First-principles data

Formula & Space group & Functional & Mean Bader charge (Ca) [e] & Mean Bader charge (Mn) [e] & Mean Bader charge (N) [e] \\
\hline
calcium manganese nitride CaMn3N3 & #11 & r2SCAN & 1.46 & 1.11 & -1.60 \\